Simulation summary

1. La2CoAlO6 (P4/mmm): DFT-PBE E_f -2.8 eV/atom